Crystal, Case, Method, Remark, Length of the shortest oxygen–hafnium bond [Å], Longest O–Hf bond length [Å], Surface–adsorbate O–W bond length [Å]
bare m-HfO2(-111) surface, "surface O atom (bonded to 2 Hf, and to W of the adsorbate; level with the adsorbate-free surface's top heavy atom) beside intact adsorbed WF6, adsorbate coverage of 0.76 per nm²", r²SCAN+rVV10, "at best metastable, as a reacted form is lower", 2.14, 2.30, 1.83